*Ru(CH2CHCH2) + *O → *Ru(CH2CHCH) + *OH on Ru(0001) was studied in optB88-vdW//rev-vdW-DF2 (remark: this method puts whole depositions too far uphill), where its ΔrE for separately adsorbed species equals 0.65 eV.
Within RPBE//rev-vdW-DF2, the reaction CH3CH2CH2CH2* → CH3CH2CHCH2* + H* on Rh(211) (remark: not checked against measurements) is found to have a ΔrE for separately adsorbed species of -0.34 eV.